Simulation summary

Task: estimate the DFT-HSE06 result for Fe2MnB(1 0 0) [#82] (thickness t = 8.3 Å).
Answer: N(E) within ~0.2 eV of EF 0.267 states/eV per atom, spin polarization P close to the Fermi level -2.21 % and largest on-site spin moment 3.952 μB

Task: estimate the r2SCAN+rVV10 result for a neutral P vacancy defect in VCrP2O8F2 [#2] (supercell of 28 atoms).
Answer: cell spin magnetic moment 1 μB and largest on-site spin moment 1.002 μB

Q: What does DFT-r2SCAN give for Hg on the Ga site (4-fold site) in Ga7Ir2Sc [#69] (substituted fraction x = 1/21)?
A: The substitution energy E_sub is 1.10 eV.

Q: What does DFT-PBEsol give for PdMoHf2 [#123]?
A: The lowest ω_opt(Γ) (< 0 if imaginary) is 82.06 1/cm.